| Compound | Space group | System | Method | Remark | Result |
|---|---|---|---|---|---|
| GeSi3 | P-4m2 | -1.5% biaxial strain in the (001) plane | HSE06 | - | calculated lowest direct bandgap 1.293 eV |
| IrPdCuAl | F-43m | +1% uniaxial strain along [110], other dimensions held | WC | - | near-Fermi-level density of states (DOS, window half-width ≈ 0.2 eV) 0.383 states/eV per atom; Fermi velocity averaged over the Fermi surface 5.333 10⁵ m/s |
| rhombohedral ordered Mg0.5Hg0.5O | R-3m, #166 | - | HSE06 | doubtful: two programs disagree under PBEsol | min. Hg–1NN distance 1.981 Å; longest Hg–X distance (X = first-shell neighbor) 1.981 Å |
| tetragonal NbSiC | P4/nmm, #129 | - | PET-MAD-S 1.6 (machine-learned potential) | - | lowest zone-center optical phonon frequency (negative if imaginary) 70.33 cm-1 |
| L12 Pt3In | Pm-3m | +3.6% uniaxial strain along [001], other dimensions held | PBEsol | - | lowest zone-center optical phonon frequency (negative if imaginary) 87.75 cm-1 |
| tetragonal TaNbCu3Al3 | P4mm, #99 | - | PBEsol | - | formation energy -0.06 eV/atom |
| cubic RuNiZnGa | F-43m, #216 | - | PBEsol+DMFT | - | maximum dynamically screened moment of a d shell in the paramagnetic state 0.079 μB; largest instantaneous d-shell magnetic moment 1.390 μB; ratio of the quasiparticle effective mass to the band mass 1.270 |
| Ca2Mg2SnGe | Imma | - | r2SCAN | - | formation energy -0.62 eV/atom |
| tetragonal IrRuGe4 | P4/mmm, #123 | - | r2SCAN | - | formation energy -0.08 eV/atom |
| tetragonal Ga2PN | P4/mmm, #123 | (001) biaxial strain, ε = +2.4% | r2SCAN | - | lattice parameter a 3.437 Å; lattice constant c 4.662 Å; density ρ 5.560 g/cm3; average nearest-neighbor distance 2.331 Å; min. P–1NN distance 2.331 Å; longest P–X distance (X = first-shell neighbor) 2.430 Å |
| BaCu2O2 | I41/amd | +4.5% shear strain between [001] and [100] | PBEsol | without LO-TO splitting | highest Γ-point phonon frequency 611 cm-1 |
| monoclinic BaMnSO | P2_1/m, #11 | - | PBEsol+U | - | net magnetization 0.00 μB/atom |